Crystal & Space group & Case & Theory & Remark & Result \\
\hline
zinc-blende SiC & - & manganese incorporated on the silicon sublattice, 3C polytype, charge +1, spin 1, about Td symmetry, nucleus: C with 4 Si at 1.88 to 1.89 Å, 3.62 Å from the atom with the most spin, mean of 12 alike & HSE06 & may be spin-contaminated & ¹³C hyperfine A-tensor eigenvalue closest to zero -0.05 MHz; middle principal component of the carbon-13 HFC tensor (ordered by magnitude) -0.21 MHz; ¹³C hyperfine principal value Azz (largest in magnitude) 1.59 MHz; part of the ¹³C hyperfine constant a_iso due to core-electron spin polarization 0.05 MHz \\
Ir dissolved interstitially in a-SiCN:H with 21% H & - & Fermi energy at midgap & DD-PBE0 on r2SCAN geometries & not checked against measurements; the glass is a bond-switching model; the guest binds to a flaw of the glass in some cells & energetically favored charge state 1 e \\
NH* on Al/Co-terminated CoAl(110) precovered with 14.3 O*/nm² & - & slab area 0.91 × 10⁻¹⁴ cm² per cell & rev-vdW-DF2 & the surface itself rearranges; the layer rearranges into a lower form than its reference; an adsorbed state may be short-lived; the layer has a lower arrangement that the search missed; may include a further rebuilding of the surface; the layer is metastable & net Bader charge of the adsorbate -1.34 e; ΔΦ (after minus before adsorption) -0.02 eV; harmonic ν_max of the adsorbate 3390 1/cm \\
a-Ga-Zn-O (cation ratio Ga:Zn = 1:5) & - & Zn atom (neighbours O at 1.90, 1.95 and 1.99 Å; nearest metal Zn at 2.82 Å; 2.63 Å from the defect) at interstitial H (charge +1; as a hydroxyl; nearest metals Zn at 2.4 Å, Zn at 2.5 Å, Zn at 2.6 Å, Zn at 2.6 Å and Ga at 2.8 Å) & LAK ΔSCF on r2SCAN geometries & not checked against measurements; a learned potential made the glass; without the cell's charged background, about 0.2 eV higher per unit of positive charge & Zn 2p core-level binding energy shift relative to the Zn average in the defect-free film 0.89 eV \\
m-ZrO2 & - & technetium incorporated on the zirconium sublattice, spin state with total moment 1 μB for defect charge -4 and 0 μB for defect charge -5 & HISS & one charge is never the lowest (negative U); such values missed their lab check & E_rel (q = -4, from the q = -5 geometry) 0.90 eV; Huang–Rhys S of the final charge state -4 after a vertical transition at the geometry of charge state -5 20; ħω_eff, charge state q = -4, along the -4/-5 configuration coordinate 37 meV; E_rel (q = -5, from the q = -4 geometry) 0.85 eV; Huang–Rhys S of the final charge state -5 after a vertical transition at the geometry of charge state -4 19; ħω_eff, charge state q = -5, along the -4/-5 configuration coordinate 37 meV \\
gaseous WSF4 & - & name: tetrafluorosulfidotungsten & binary-encounter-Bethe (BEB) theory on G0W0 levels//ωB97X-D3(BJ) & not checked against measurements & 100 eV total electron ionisation (EI) cross-section 11.9 Å²; 200 eV total electron ionisation (EI) cross-section 10.4 Å²; 500 eV total electron ionisation (EI) cross-section 6.64 Å²; 1000 eV total electron ionisation (EI) cross-section 4.17 Å² \\
In-Ga-Zn oxide (amorphous, 2:1:1 metal atomic ratio) & - & O atom (neighbours Ga at 1.96 Å (which has 5 O), Zn at 1.98 Å (4 O), Zn at 2.13 Å (5 O), In at 2.14 Å (6 O); 2.62 Å from the defect) at interstitial H (charge -1; as H on metal; nearest metals Ga at 1.6 Å, In at 2.6 Å, Ga at 2.7 Å, Zn at 2.7 Å and Ga at 2.8 Å) & LAK on r2SCAN geometries & such values missed their lab check; a learned potential made the glass; usually not the lowest form at this charge & ¹⁷O C_Q 2.49 MHz; quadrupole asymmetry parameter η 0.54 \\
In-Ga-Zn oxide (amorphous, 2:3:1 metal atomic ratio) & - & O atom (neighbours Ga at 1.83 Å (which has 4 O), Zn at 1.89 Å (5 O), In at 2.16 Å (5 O); 2.97 Å from the defect) at an O vacancy (charge 0; the missing O was bonded to 2 In and 1 Ga; nearest metals Ga at 1.5 Å, In at 2.4 Å, In at 2.5 Å, Zn at 2.9 Å and Ga at 2.9 Å) & HSE06 on r2SCAN geometries & such values missed their lab check; a learned potential made the glass; the sign means little, as η is near 1 & ¹⁷O C_Q 4.53 MHz; quadrupole asymmetry parameter η 0.97 \\
ZnInGaO4 & R3m & boron interstitial defect, ordered model, q = +3 & PBEsol & - & on-site force constant of B along the softest direction 12.7 eV/Å²; on-site IFC of B (intermediate axis) 42.3 eV/Å²; on-site spring constant k_max of boron in the direction of greatest stiffness 45.8 eV/Å² \\
ZnO (P63mc) with La on 1.39% of the Zn sites (5.9×10²⁰ cm⁻³) & - & periodic array of neutral dopants, at the undoped r2SCAN lattice, no spin-orbit coupling & LAK on r2SCAN geometries & not checked against measurements & Fermi energy EF above the conduction-band minimum (CBM) 0.817 eV \\
adsorbed Ta(CH3)3Cl2 on Al-terminated Al3Ta(110) carrying 7.2 pre-adsorbed Cl per nm² & - & slab area 1.4 × 10⁻¹⁴ cm² per cell & optB88-vdW//rev-vdW-DF2 & the same calculation in rev-vdW-DF2 missed its lab check on clean surfaces; the surface itself rearranges; the layer rearranges into a lower form than its reference; the layer has a lower arrangement that the search missed; may include a further rebuilding of the surface & binding energy to the surface (negative if bound) -0.96 eV; ΔE_ads relative to the clean surface (positive = weaker adsorption) -0.30 eV \\
In-Ga-Zn oxide (amorphous, 1:1:4 metal atomic ratio) & - & Zn atom (bonded to 5 O at 1.92 to 2.39 Å), defect-free, melt-quenched sample 5 & HSE06 on r2SCAN geometries & such values missed their lab check; a learned potential made the glass & QCC C_Q for Zn-67 -28.0 MHz \\